Task: estimate the PBEsol result for orthorhombic RuNiPt5Al (Pmm2).
Answer: volume 14 Å³/atom